compound & space group & system & method & remark & result \\
\hline
Al2CdSe6Zn2 & #1 & - & GGA-PBEsol & - & average ε∞ 6.674; long-wavelength index of refraction (isotropic average) 2.583 \\
Cu8NiPt & #83 & - & EAM (force field) & - & mean atomic volume 12 Å³ per atom \\
Ca2GeO6Ti & #225 & - & OFR2 & - & calculated bandgap 3.0 eV \\
BaCaGe6Ir2 & #38 & pressurized to 3 GPa & HSE & - & calculated bandgap 0.0 eV \\
AuNi2Si & #123 & - & SevenNet-0 (machine-learned potential) & - & elastic constant C44 30.70 GPa; ν (Hill average) 0.403; longitudinal wave velocity of the polycrystalline aggregate 4.510 km s⁻¹; transverse sound velocity vt of the polycrystalline aggregate 1.819 km s⁻¹; Debye temperature from elastic constants 263.5 K \\
Sn2Ti & #140 & - & PET-OMat-S (machine-learned potential) & - & maximum zone-centre vibrational frequency of the computational cell 246.8 cm-1 \\
zinc-blende CdS & F-43m & -2% uniaxial strain along [001] & GGA-PBEsol & - & strain energy 0.825 meV/atom; stress along the uniaxial loading direction (positive for tension) -0.520 GPa \\
Cd3HgSe2Te2 & #156 & - & GGA-PBEsol & without LO-TO splitting & maximum zone-center phonon frequency (no LO-TO splitting) 184 cm-1 \\